Calculated properties

formula; space group; system; functional; volume [Å³/atom]
As2Ga2Se3Te3; P2/m; -; r2SCAN meta-GGA; 26.0
CoIr7Ru4; C2; -3.6% uniaxial strain along [010]; HSE06 hybrid DFT; 13.2
AuPd5Sn3; P6_3/mcm; at 7.5 GPa; HSE06 hybrid DFT; 16.3
FeGePb; Ima2; -; MACE-MPA-0 (machine-learned potential); 18.6